{"compound": "Cd₄AsSe₂I (100) surface", "space_group": "I4̄2m", "system": "9.3 Å thick", "method": "hybrid DFT (HSE06)", "theoretical minimum direct energy gap [eV]": 1.890}
{"compound": "ordered Cd₀.₆Zn₀.₄S", "system": "(100) film, slab thickness ca. 8 Å, Miller indices {110} referred to the underlying cubic lattice", "method": "hybrid DFT (HSE06)", "theoretical minimum direct energy gap [eV]": 2.988}
{"compound": "cesium silver bismuth chloride (Cs₂AgBiCl₆)", "space_group": "I4/m", "method": "DFT (r2SCAN)", "theoretical minimum direct energy gap [eV]": 3.134}
{"compound": "Y₂ScN₃ (112̄0) surface", "space_group": "P3̄m1", "system": "6.7 Å thick", "method": "DFT-LDA", "theoretical minimum direct energy gap [eV]": 1.191}
{"compound": "KAg₂VO₄", "space_group": "I4̄2m", "method": "hybrid DFT (HSE06)", "theoretical minimum direct energy gap [eV]": 3.105}
{"compound": "BeCdSe₂ (100) surface", "space_group": "Pmn2₁", "system": "7.8 Å thick", "method": "hybrid DFT (HSE06)", "theoretical minimum direct energy gap [eV]": 3.118}
{"compound": "titanium diselenide (TiSe₂)", "system": "(001) film, t ≈ 8 Å, outermost Se atoms replaced with S", "method": "MGGAC", "theoretical minimum direct energy gap [eV]": 0.310}
{"compound": "SrSbAsO₆ (112̄0) surface", "space_group": "P312", "system": "10.2 Å thick", "method": "HSEsol", "theoretical minimum direct energy gap [eV]": 4.176}